{"formula": "Ca₂Ag₆P₅", "sg": "I4/mmm", "xc": "DFT (r2SCAN)", "interband ε2 (3 eV)": 10, "interband ε2 (5 eV)": 8.7}
{"formula": "La₅RuAg₂", "sg": "Pbam", "xc": "DFT (r2SCAN)", "interband ε2 (0.5 eV)": 87, "interband ε2 (0.75 eV)": 54, "interband ε2 (1 eV)": 36, "interband ε2 (1.25 eV)": 30, "interband ε2 (1.5 eV)": 26, "interband ε2 (2 eV)": 18}
{"formula": "KLiLaTe4", "sg": "P4/nmm", "xc": "r²SCAN+rVV10", "interband ε2 (3 eV)": 3.9, "interband ε2 (5 eV)": 8.4}
{"formula": "LaCu₂AlSi", "sg": "P4/nmm", "xc": "DFT (r2SCAN)", "interband ε2 (0.5 eV)": 51, "interband ε2 (0.75 eV)": 31, "interband ε2 (1 eV)": 21, "interband ε2 (1.25 eV)": 16, "interband ε2 (1.5 eV)": 12, "interband ε2 (2 eV)": 15}
{"formula": "CaMgZnAl", "sg": "F-43m", "xc": "DFT (r2SCAN)", "interband ε2 (3 eV)": 13, "interband ε2 (5 eV)": 3.2}
{"formula": "Sc₃RuZn₈", "sg": "R3m", "xc": "DFT (r2SCAN)", "interband ε2 (0.5 eV)": 65, "interband ε2 (0.75 eV)": 56, "interband ε2 (1 eV)": 38, "interband ε2 (1.25 eV)": 36, "interband ε2 (1.5 eV)": 26, "interband ε2 (2 eV)": 20}
{"formula": "Mg₂RuZn₆", "sg": "C2/m", "xc": "DFT (r2SCAN)", "interband ε2 (0.5 eV)": 91, "interband ε2 (0.75 eV)": 55, "interband ε2 (1 eV)": 44, "interband ε2 (1.25 eV)": 36, "interband ε2 (1.5 eV)": 31, "interband ε2 (2 eV)": 25}
{"formula": "SrSbAs", "sg": "Cmm2", "xc": "r²SCAN+rVV10", "interband ε2 (0.5 eV)": 27, "interband ε2 (0.75 eV)": 25, "interband ε2 (1 eV)": 23, "interband ε2 (1.25 eV)": 33, "interband ε2 (1.5 eV)": 21, "interband ε2 (2 eV)": 11}
{"formula": "LaScGa2Al2", "sg": "P-3m1", "xc": "DFT (r2SCAN)", "interband ε2 (3 eV)": 15, "interband ε2 (5 eV)": 9.6}
{"formula": "Nb₃V₂Si₃", "sg": "P6₃/mcm", "xc": "DFT (r2SCAN)", "interband ε2 (0.5 eV)": 88, "interband ε2 (0.75 eV)": 59, "interband ε2 (1 eV)": 41, "interband ε2 (1.25 eV)": 31, "interband ε2 (1.5 eV)": 25, "interband ε2 (2 eV)": 23}
{"formula": "Rh₃ZnC", "sg": "Pm-3m", "xc": "DFT (r2SCAN)", "interband ε2 (3 eV)": 14, "interband ε2 (5 eV)": 10}
{"formula": "YPtGa2", "sg": "Cmcm", "xc": "DFT (r2SCAN)", "interband ε2 (3 eV)": 15, "interband ε2 (5 eV)": 11}
{"formula": "Zr₅Si₃", "sg": "I4/mcm", "xc": "DFT (r2SCAN)", "interband ε2 (3 eV)": 16, "interband ε2 (5 eV)": 12}
{"formula": "Sc3SnN", "sg": "Cmmm", "xc": "DFT (r2SCAN)", "interband ε2 (3 eV)": 11, "interband ε2 (5 eV)": 9.6}
{"formula": "Y3Pt4Ga2", "sg": "C2/m", "xc": "DFT (r2SCAN)", "interband ε2 (0.5 eV)": 78, "interband ε2 (0.75 eV)": 52, "interband ε2 (1 eV)": 37, "interband ε2 (1.25 eV)": 27, "interband ε2 (1.5 eV)": 20, "interband ε2 (2 eV)": 13}
{"formula": "La2PtAuGe4", "sg": "Amm2", "xc": "DFT (r2SCAN)", "interband ε2 (0.5 eV)": 79, "interband ε2 (0.75 eV)": 56, "interband ε2 (1 eV)": 39, "interband ε2 (1.25 eV)": 26, "interband ε2 (1.5 eV)": 20, "interband ε2 (2 eV)": 17}
{"formula": "Pd₂Zn₃In", "sg": "P6/mmm", "xc": "DFT (r2SCAN)", "interband ε2 (3 eV)": 9.7, "interband ε2 (5 eV)": 8.0}
{"formula": "Hf₂ZrZn", "sg": "P4/mmm", "xc": "DFT (r2SCAN)", "interband ε2 (3 eV)": 14, "interband ε2 (5 eV)": 8.9}
{"formula": "HfPt4Cu3", "sg": "I4/mmm", "xc": "DFT (r2SCAN)", "interband ε2 (3 eV)": 18, "interband ε2 (5 eV)": 7.6}
{"formula": "BaPt₂InSn", "sg": "P4/nmm", "xc": "DFT (r2SCAN)", "interband ε2 (0.5 eV)": 56, "interband ε2 (0.75 eV)": 41, "interband ε2 (1 eV)": 41, "interband ε2 (1.25 eV)": 36, "interband ε2 (1.5 eV)": 24, "interband ε2 (2 eV)": 12}
{"formula": "LaCoNi", "sg": "P-6m2", "xc": "DFT (r2SCAN)", "interband ε2 (3 eV)": 14, "interband ε2 (5 eV)": 5.4}
{"formula": "LaAlBi₂", "sg": "P6/mmm", "xc": "r²SCAN+rVV10", "interband ε2 (0.5 eV)": 76, "interband ε2 (0.75 eV)": 49, "interband ε2 (1 eV)": 32, "interband ε2 (1.25 eV)": 25, "interband ε2 (1.5 eV)": 23, "interband ε2 (2 eV)": 18}
{"formula": "YMnNi₂", "sg": "R-3m", "xc": "DFT (r2SCAN)", "interband ε2 (3 eV)": 12, "interband ε2 (5 eV)": 6.1}
{"formula": "Mg₅Cu₄Ag", "sg": "P4/mmm", "xc": "DFT (r2SCAN)", "interband ε2 (0.5 eV)": 22, "interband ε2 (0.75 eV)": 24, "interband ε2 (1 eV)": 14, "interband ε2 (1.25 eV)": 12, "interband ε2 (1.5 eV)": 15, "interband ε2 (2 eV)": 22}